DFT results

| Compound | System | Theory | Remark | IR intensity per cell with the field normal to the surface [km/mol] |
|---|---|---|---|---|
| Q³ α-cristobalite SiO₂(101) surface (4.9 SiOH nm⁻²) | band of the Si-O stretch of OH bonded to Hf and Si (one mode per cell) at the reacting site after the step O-HfBr3* + NH3 → O-HfBr2(NH2)* + HBr (earlier: HfBr4 binds at O-H and loses Br as HBr), 1.6 nm² surface cell | HSE06-D3(BJ) | not checked against measurements; the product may have lower forms | 54 |
| amorphous InGaZnO₄ surface carrying 6.9 × 10¹⁴ OH/cm² | band of the bend of OH bonded to Ga (the lower in wavenumber of 2 such; one mode per cell) at the reacting site before the step O-GaMe2* + H2O → O-GaMe(OH)* + CH4 (earlier: GaMe3 binds at O-H and loses Me as CH4), 1.2 nm² surface cell | rev-vdW-DF2 | not checked against measurements; one small patch, and a learned potential made the glass | 10 |
| bare Ru(0001) | band of the symmetric stretch of H bonded to B and Ru (the lower in wavenumber of 2 such; one mode per cell) at the reacting site after the step BH3 → BH2* + H*, 1.0 nm² cell | rev-vdW-DF2 | not checked against measurements; the product may have lower forms | 0.0 |
| β-Si3N4(10-10) with 4.5 NH2 and 4.5 NH per nm² | band of the symmetric N-H stretch of weakly hydrogen-bonded NH2 bonded to Si (one mode per cell) at the reacting site after the step N-H* + Hf(NMe2)4 → N-Hf(NMe2)3* + HNMe2, 1.3 nm² cell | r2SCAN+rVV10 | not checked against measurements; the product may have lower forms | 3.0 |
| otherwise H-covered Si(110) | band of the bend of SiH bonded to Ge and two Si (2 modes per cell) beside the reacting site before the step BH3(g) → BH2* + H* (at two bonded surface atoms (bare Ge and bare Ge)), 1.3 nm² cell | rev-vdW-DF2 | not checked against measurements | 1.3 |
| amorphous HfO₂ surface carrying 6.7 × 10¹⁴ OH/cm² | band of the O-H stretch of OH bonded to Hf (one mode per cell) at the reacting site before the step O-H* + SiMe3(NMe2) → O-SiMe3* + HNMe2, 1.2 nm² surface cell | rev-vdW-DF2 | not checked against measurements; one small patch, and a learned potential made the glass | 0.5 |